DFT results

According to r2SCAN, Ba2SmMgN3 (Pnma, #62) (remark: 4f moments left out) has a total magnetic moment per atom of 0.00 μB/atom. According to r²SCAN+U, BaNi2HfO6 (Cm) (remark: the magnetic order is undecided) has a total magnetic moment per atom of 0.05 μB/atom. According to r2SCAN, Ba5Ti2Tc2O13 (Cmcm, #63) has a total magnetic moment per atom of 0.00 μB/atom. At the r2SCAN level, Ga3AlO6 (P-1, #2) shows a total magnetic moment per atom of 0.00 μB/atom. At the r²SCAN+U level, MnV4O5 (C2/m) shows a total magnetic moment per atom of 0.00 μB/atom. At the r2SCAN level, GdFeO3-type barium zirconium sulfide shows a total magnetic moment per atom of 0.00 μB/atom. At the r2SCAN level, KSrGeNbO6 (P4/nmm, #129) shows a total magnetic moment per atom of 0.00 μB/atom. According to r²SCAN+U, Gd2VO5 (P2_1/c, #14) (remark: the magnetic order is undecided) has a total magnetic moment per atom of 0.75 μB/atom. At the r2SCAN level, KCo3Ru4O12 (Im-3, #204) shows a total magnetic moment per atom of 0.00 μB/atom. According to r2SCAN, Ti4Cr2AlSn (I-42d, #122) has a total magnetic moment per atom of 0.11 μB/atom. At the r²SCAN+U level, Rb3LiMn2ScF11 (Fmmm, #69) shows a total magnetic moment per atom of 0.00 μB/atom. According to r2SCAN, W2MoN5 (Pc, #7) has a total magnetic moment per atom of 0.00 μB/atom. At the r2SCAN level, Ba2C (Fm-3m, #225) shows a total magnetic moment per atom of 0.00 μB/atom. According to r2SCAN, Tl5Si2 (Pmm2, #25) has a total magnetic moment per atom of 0.00 μB/atom. According to r2SCAN, Y2Zn2O5 (Pna2_1, #33) has a total magnetic moment per atom of 0.00 μB/atom. At the r²SCAN+rVV10 level, Rb3S2F (P4/mmm) shows a total magnetic moment per atom of 0.00 μB/atom.